PET-OMat-S (machine-learned potential) gives Na2Cd2PSb (space group R3m) a bulk modulus K of 36 GPa. DFT (r2SCAN) gives ordered Mg<sub>0.5</sub>Cd<sub>0.5</sub>Te (space group P-3m1) a bulk modulus K of 52 GPa. SevenNet-l3i5 (machine-learned potential) gives aluminate sodalite Sr<sub>4</sub>Al<sub>6</sub>O<sub>12</sub>S a bulk modulus K of 85 GPa. DFT-PBEsol predicts that Y<sub>5</sub>O (space group R-3m) has a bulk modulus K of 56 GPa. SevenNet-l3i5 (machine-learned potential) predicts that Cd<sub>2</sub>ZnO<sub>2</sub>Cl<sub>2</sub> (space group C2/m) has a bulk modulus K of 55 GPa. MACE-MPA-0 (machine-learned potential) gives Ta<sub>2</sub>CoAl<sub>3</sub> (space group P6<sub>3</sub>/mmc) a bulk modulus K of 187 GPa. DFT-PBEsol gives PtBiSe (space group Pmn2<sub>1</sub>) a bulk modulus K of 105 GPa. PET-OMAD-S (machine-learned potential) gives BaSrAgBi (space group F-43m) a bulk modulus K of 32 GPa. GFN1-xTB (tight binding) gives Ga<sub>4</sub>P<sub>3</sub>Bi (space group I-42m) a bulk modulus K of 57 GPa. DFT (r2SCAN) gives PtTeO (space group P4/mmm) a bulk modulus K of 141 GPa. PET-OMAD-S (machine-learned potential) gives HfRuGe (space group P-6m2) (on the lattice of NbRuGe) a bulk modulus K of 234 GPa. CHGNet 0.3.0 (machine-learned potential) gives MoZrTi2O8 (space group P422) a bulk modulus K of 237 GPa.